First-principles data

GeSi5 [I-4m2, No. 119]; PET-MAD-S 1.6 (machine-learned potential); lowest q = 0 optical phonon frequency ν_opt (minus sign if imaginary): 122.7 cm^-1
ordered Hg0.5Zn0.5Te [P3m1, No. 156]; DFT (LDA); lowest q = 0 optical phonon frequency ν_opt (minus sign if imaginary): 27.05 cm^-1
2H-Si, biaxial ε∥ = +1%, (10-10) plane; DFT (LDA); lowest q = 0 optical phonon frequency ν_opt (minus sign if imaginary): 103.4 cm^-1
TaSi5C6 [R3, No. 146]; PET-OMAD-S (machine-learned potential); lowest q = 0 optical phonon frequency ν_opt (minus sign if imaginary): 143.4 cm^-1